gas-phase ion-pair formation e⁻ + nPrOH → CH2CH2OH⁺ (rearranged) + CH3⁻ + e⁻, parent molecule: 1-propanol / ωB97M-V//ωB97X-D3(BJ) (remark: not checked against measurements) / reaction threshold energy from thermochemistry at 0 K 10.04 eV
gas-phase dissociative ionization e⁻ + IrCp(CO)(py) → IrCp(CO) + pyridine⁺ + 2 e⁻, py: pyridine / ωB97M-V//ωB97X-D3(BJ) (remark: not checked against measurements; a ground state's spin is unsure) / reaction threshold energy from thermochemistry at 0 K 10.91 eV
NH2⁺ + SeCl + 2e⁻ fragmentation channel of gas-phase SeCl(NH2) under electron impact / CCSD(T)//ωB97X-D3(BJ) (remark: not checked against measurements) / reaction threshold energy from thermochemistry at 0 K 13.72 eV
the gas-phase dissociative electron attachment e⁻ + TaMeCl2 → TaCl2 + CH3⁻ / B2GP-PLYP-D3(BJ)//ωB97X-D3(BJ) (remark: not checked against measurements; a ground state's spin is unsure) / reaction threshold energy from thermochemistry at 0 K 3.07 eV
gas-phase dissociative electron attachment e⁻ + GeMe3(vinyl) → GeMe3⁻ + C2H3 / B2GP-PLYP-D3(BJ)//ωB97X-D3(BJ) (remark: not checked against measurements) / reaction threshold energy from thermochemistry at 0 K 2.64 eV
the gas-phase ion-pair formation e⁻ + ClO3 → ClO2⁺ + O⁻ + e⁻ / r²SCAN-D4//ωB97X-D3(BJ) (remark: not checked against measurements) / reaction threshold energy from thermochemistry at 0 K 10.96 eV
gas-phase dissociative ionization e⁻ + BMe(NMe3) → BMe + NMe3⁺ + 2 e⁻ / r²SCAN-D4//ωB97X-D3(BJ) (remark: not checked against measurements) / reaction threshold energy from thermochemistry at 0 K 8.13 eV
gas-phase dissociative ionization e⁻ + Ga(NEt2) → Ga⁺ + NEt2 + 2 e⁻ / CCSD(T)//ωB97X-D3(BJ) (remark: not checked against measurements) / reaction threshold energy from thermochemistry at 0 K 9.15 eV
the gas-phase dissociative electron attachment e⁻ + Ir(OMe)3 → Ir(OMe)2⁻ + OCH3 / CCSD(T)//ωB97X-D3(BJ) (remark: not checked against measurements) / reaction threshold energy from thermochemistry at 0 K 1.10 eV
the gas-phase dissociative ionization e⁻ + AlH(NMe3) → AlH + NMe3⁺ + 2 e⁻ / r²SCAN-D4//ωB97X-D3(BJ) (remark: not checked against measurements) / reaction threshold energy from thermochemistry at 0 K 8.25 eV
gas-phase dissociative electron attachment e⁻ + GaH2(OSiMe3) → GaH2⁻ + OSiMe3 / CCSD(T)//ωB97X-D3(BJ) (remark: not checked against measurements) / reaction threshold energy from thermochemistry at 0 K 3.73 eV
gas-phase dissociative electron attachment e⁻ + InCl2(dmp) → InCl(dmp) + Cl⁻, dmp: 3-dimethylaminopropyl / ωB97M-V//ωB97X-D3(BJ) (remark: not checked against measurements) / reaction threshold energy from thermochemistry at 0 K 0.68 eV
gas-phase ion-pair formation e⁻ + SiH2Et2 → SiH2Et⁻ + C2H5⁺ + e⁻ / B2GP-PLYP-D3(BJ)//ωB97X-D3(BJ) (remark: not checked against measurements) / reaction threshold energy from thermochemistry at 0 K 10.57 eV
neutral loss of CO on electron ionization of gaseous RuF(CO)3 (products: RuF(CO)2⁺ + CO + 2 e⁻) / CCSD(T)//ωB97X-D3(BJ) (remark: not checked against measurements; a ground state's spin is unsure) / reaction threshold energy from thermochemistry at 0 K 10.25 eV
the gas-phase dissociative electron attachment e⁻ + SiCl4(NHMe2) → SiCl3(NHMe2) + Cl⁻ / r²SCAN-D4//ωB97X-D3(BJ) (remark: not checked against measurements) / reaction threshold energy from thermochemistry at 0 K 0.49 eV
the gas-phase ion-pair formation e⁻ + RuCpH(CO) → RuCpH⁻ + CO⁺ + e⁻ / B2GP-PLYP-D3(BJ)//ωB97X-D3(BJ) (remark: not checked against measurements; a ground state's spin is unsure; spin-contaminated) / reaction threshold energy from thermochemistry at 0 K 15.87 eV
gas-phase ion-pair formation e⁻ + AlCl3(py) → AlCl3⁻ + pyridine⁺ + e⁻, py: pyridine / B2GP-PLYP-D3(BJ)//ωB97X-D3(BJ) (remark: not checked against measurements) / reaction threshold energy from thermochemistry at 0 K 9.61 eV
the gas-phase ion-pair formation e⁻ + SnMeBr → SnMe⁺ + Br⁻ + e⁻ / ωB97M-V//ωB97X-D3(BJ) (remark: not checked against measurements) / reaction threshold energy from thermochemistry at 0 K 6.86 eV
appearance of H⁺ from gaseous WHCl under electron impact (co-products: WCl + 2 e⁻) / CCSD(T)//ωB97X-D3(BJ) (remark: not checked against measurements) / reaction threshold energy from thermochemistry at 0 K 16.56 eV
gas-phase dissociative ionization e⁻ + BH2(OiPr) → BH(OiPr) + H⁺ + 2 e⁻ / r²SCAN-D4//ωB97X-D3(BJ) (remark: not checked against measurements) / reaction threshold energy from thermochemistry at 0 K 17.81 eV
gas-phase dissociative electron attachment e⁻ + BH3(OMe2) → BH2(OMe2) + H⁻ / CCSD(T)//ωB97X-D3(BJ) (remark: not checked against measurements) / reaction threshold energy from thermochemistry at 0 K 3.63 eV
the gas-phase dissociative electron attachment e⁻ + SiMe3(vinyl) → SiMe3 + C2H3⁻ / CCSD(T)//ωB97X-D3(BJ) (remark: not checked against measurements) / reaction threshold energy from thermochemistry at 0 K 3.63 eV
the gas-phase ion-pair formation e⁻ + GeH3Me → GeH3⁺ + CH3⁻ + e⁻ / CCSD(T)//ωB97X-D3(BJ) (remark: not checked against measurements) / reaction threshold energy from thermochemistry at 0 K 11.24 eV
gas-phase electron-impact dissociative ionization Au(CO) + e⁻ → CO⁺ + Au + 2e⁻ / ωB97M-V//ωB97X-D3(BJ) (remark: not checked against measurements) / reaction threshold energy from thermochemistry at 0 K 14.65 eV